| Crystal | Symmetry | Functional | Remark | Bulk modulus B [GPa] |
|---|---|---|---|---|
| RbAgSiF$_6$ | P312 | PBEsol | - | 25 |
| KLi2PS4 | I-42m | HSE06 | - | 30 |
| ScZrCu$_6$ | P4/mmm | PET-OMat-S (machine-learned potential) | - | 136 |
| Ba$_2$TaSnO$_6$ | Fm-3m | MACE-MPA-0 (machine-learned potential) | - | 91 |
| BaBeSi | Pnma | r2SCAN | - | 41 |
| Na4Br3I | I-42m | PET-OMat-S (machine-learned potential) | - | 13 |
| Cd$_3$Zn$_2$SeTe$_4$ | I-4m2 | LDA | - | 57 |
| Zn$_8$SeTe$_7$ | P-4m2 | PET-OMat-S (machine-learned potential) | - | 44 |
| PbCrF6 | R-3 | SevenNet-0 (machine-learned potential) | doubtful: it relaxed to a cell whose proportions differ from the given one's by over 8% | 8 |
| InGeSbS | P3m1 | rev-vdW-DF2 | - | 29 |
| BaMg4Ga2Si | P4/mmm | PBEsol | - | 46 |
| CrAu$_2$Pd | P4/mmm | HSE06 | - | 135 |
| Mg$_3$PBr$_3$ | Pm-3m | PET-OMAD-S (machine-learned potential) | - | 51 |
| Zn$_4$SSe$_2$Te | Pmm2 | Stillinger-Weber (force field) | - | 81 |
| MgYFe$_4$ | F-43m | PET-OMat-S (machine-learned potential) | - | 73 |
| HfIr$_2$B$_2$ | I4/mmm | HSE06 | - | 293 |